We ran r2SCAN+rVV10 on the ligand transfer F* + SiHCl(CH3)2 → H* + SiFCl(CH3)2, which hands H to a top Hf atom (originally bonded to 6 F) on HfF4(100) slab (simulation cell with a 1.52 nm² cross-section parallel to the surface) and found that its length of the new H-Hf bond in the product is 1.82 Å.